tetragonal Zn2SeS (P-4m2, #115) by Stillinger-Weber (force field) => ΔE_mix vs. F-43m ZnSe and F-43m ZnS 10.14 meV atom⁻¹